Simulation summary

Al2SeS (R3m), interstitial H by r2SCAN+rVV10, against HSE06's band edges -> donor ionization energy 0.71 eV, acceptor ionization energy ΔE_A from the valence band edge 1.33 eV, deepest defect level measured from the nearest band edge 0.71 eV, E_f(H_i⁺, E_F = E_VBM) -0.16 eV
Li4Mg3Zn9In4S20 (P1), P on S's site by r2SCAN+rVV10, against HSE06's band edges -> donor ionization energy 2.29 eV, dopant acceptor ionisation energy from the valence-band edge 1.47 eV, deepest defect level measured from the nearest band edge 1.47 eV
WCaO4 (I4_1/a, no. 88), H in an interstitial position (H_i) by r2SCAN, against HSE06's band edges -> donor ionization energy 1.50 eV, acceptor ionization energy ΔE_A from the valence band edge 4.18 eV, deepest defect level measured from the nearest band edge 1.50 eV, formation energy of H_i⁺ at the VBM relative to H2 gas -1.84 eV
Cu4Ga3AlTe8 (P-4), interstitial H by r2SCAN+rVV10, against HSE06's band edges -> donor ionization energy 1.04 eV, acceptor ionization energy ΔE_A from the valence band edge 0.47 eV, deepest defect level measured from the nearest band edge 0.47 eV, E_f(H_i⁺, E_F = E_VBM) 1.51 eV
hafnon (HfSiO4), H in an interstitial position (H_i) by r2SCAN, against HSE06's band edges -> donor ionization energy 2.64 eV, acceptor ionization energy ΔE_A from the valence band edge 4.61 eV, deepest defect level measured from the nearest band edge 2.64 eV, formation energy of H_i⁺ at the VBM relative to H2 gas -1.83 eV
InY3O5S (R3m, no. 160), N substituting for O (N_O) by r2SCAN, against HSE06's band edges -> donor ionization energy 1.85 eV, acceptor ionization energy ΔE_A from the valence band edge 1.42 eV, depth of the deepest N level 1.20 eV
WBSeS2 (R3m, no. 160), H in an interstitial position (H_i) by r2SCAN+rVV10, against HSE06's band edges -> donor ionization energy 0.45 eV, acceptor ionization energy ΔE_A from the valence band edge 1.13 eV, deepest defect level measured from the nearest band edge 0.45 eV, E_f(H_i⁺, E_F = E_VBM) 1.61 eV
Ba3SbBO3 (P6_3/mmc, no. 194), H in an interstitial position (H_i) by r2SCAN, against HSE06's band edges -> donor ionization energy 1.33 eV, acceptor ionization energy ΔE_A from the valence band edge 1.05 eV, deepest defect level measured from the nearest band edge 1.05 eV, E_f(H_i⁺, E_F = E_VBM) 0.42 eV
ZnBaSiO4 (P6_3, no. 173), Co substituting for Zn (Co_Zn) by r2SCAN, against HSE06's band edges -> donor ionization energy 3.23 eV, acceptor ionization energy ΔE_A from the valence band edge 4.96 eV, depth of the deepest Co level 2.23 eV
LuTaO4 (P2/c), interstitial Cu by r2SCAN, against HSE06's band edges -> donor ionization energy 1.16 eV, acceptor ionization energy ΔE_A from the valence band edge 4.60 eV
coesite (SiO2) (C2/c), N on O's site by r2SCAN, against HSE06's band edges -> donor ionization energy 6.35 eV, deepest defect level measured from the nearest band edge 3.57 eV, acceptor ionization energy ΔE_A from the valence band edge 3.57 eV, classical capture barrier 1.76 eV, acceptor-related emission peak energy 2.92 eV
CdCaSe2 (R-3m, no. 166), As substituting for Se (As_Se) by r2SCAN+rVV10, against HSE06's band edges -> donor ionization energy 2.15 eV, dopant acceptor ionisation energy from the valence-band edge 0.82 eV, deepest defect level measured from the nearest band edge 0.82 eV
AlInO3 (P6_3mc, no. 186), H in an interstitial position (H_i) by r2SCAN, against HSE06's band edges -> donor ionization energy 0.17 eV, acceptor ionization energy ΔE_A from the valence band edge 3.81 eV, deepest defect level measured from the nearest band edge 0.17 eV, formation energy of H_i⁺ at the VBM relative to H2 gas -1.67 eV
ZnSiN2 (I-42d), B on Si's site by r2SCAN, against HSE06's band edges -> donor ionization energy 3.77 eV, ionisation energy E_A of the boron acceptor measured from the valence-band edge 1.10 eV, deepest defect level measured from the nearest band edge 1.10 eV
PdSeS (P2_1, no. 4), H in an interstitial position (H_i) by r2SCAN+rVV10, against HSE06's band edges -> donor ionization energy 0.58 eV, acceptor ionization energy ΔE_A from the valence band edge 0.79 eV, deepest defect level measured from the nearest band edge 0.58 eV, E_f(H_i⁺, E_F = E_VBM) 0.68 eV
K2NaY2As3O12 (I4_1/acd, no. 142), Ge substituting for As (Ge_As) by r2SCAN, against HSE06's band edges -> donor ionization energy 4.66 eV
Ba2Bi2O5 (P21/c), interstitial H by r2SCAN, against HSE06's band edges -> donor ionization energy 0.36 eV, deepest defect level measured from the nearest band edge 0.36 eV, acceptor ionization energy ΔE_A from the valence band edge 2.74 eV, formation energy of H_i⁺ at the VBM relative to H2 gas -1.43 eV
Pt3K2S4 (Fmmm, no. 69), P substituting for S (P_S) by r2SCAN, against HSE06's band edges -> donor ionization energy 1.83 eV, acceptor ionization energy ΔE_A from the valence band edge 0.83 eV, deepest defect level measured from the nearest band edge 0.83 eV, acceptor-related emission peak energy 1.01 eV, classical capture barrier 0.65 eV
beta-cristobalite-type GeO2 (I-42d, no. 122), Ga substituting for Ge (Ga_Ge) by r2SCAN, against HSE06's band edges -> donor ionization energy 4.70 eV
BiSr2BaIBr2 (P4/mmm, no. 123), H in an interstitial position (H_i) by r2SCAN, against HSE06's band edges -> donor ionization energy 1.27 eV, acceptor ionization energy ΔE_A from the valence band edge 0.22 eV, deepest defect level measured from the nearest band edge 0.22 eV, E_f(H_i⁺, E_F = E_VBM) 1.30 eV
TiGe2O6 (P-31m, no. 162), F in an interstitial position (F_i) by r2SCAN, against HSE06's band edges -> donor ionization energy 1.37 eV, acceptor ionization energy ΔE_A from the valence band edge 2.38 eV, deepest defect level measured from the nearest band edge 1.37 eV
PtTiSi (F-43m, no. 216), H in an interstitial position (H_i) by r2SCAN+rVV10, against HSE06's band edges -> donor ionization energy 0.53 eV, acceptor ionization energy ΔE_A from the valence band edge 1.15 eV, deepest defect level measured from the nearest band edge 0.53 eV, E_f(H_i⁺, E_F = E_VBM) 0.97 eV
Be12GeSi8B3C9N3 (P6_3cm, no. 185), H in an interstitial position (H_i) by r2SCAN, against HSE06's band edges -> donor ionization energy 1.18 eV, deepest defect level measured from the nearest band edge 0.98 eV, acceptor ionization energy ΔE_A from the valence band edge 0.98 eV, E_f(H_i⁺, E_F = E_VBM) 1.57 eV
SnAl2MgN4 (Pc, no. 7), Ni substituting for Sn (Ni_Sn) by r2SCAN, against HSE06's band edges -> donor ionization energy 2.62 eV, acceptor ionization energy ΔE_A from the valence band edge 1.38 eV, depth of the deepest Ni level 1.38 eV